{"formula": "tetragonal intermetallic CuAl6", "sg": "I4/mmm", "case": "-0.75% biaxial strain in the (001) plane", "xc": "PBEsol", "cell volume per atom [Å3/atom]": 15.2}
{"formula": "tetragonal intermetallic CoCuSn", "sg": "I4mm", "case": "at 8 GPa", "xc": "SevenNet-0 (machine-learned potential)", "cell volume per atom [Å3/atom]": 13.8}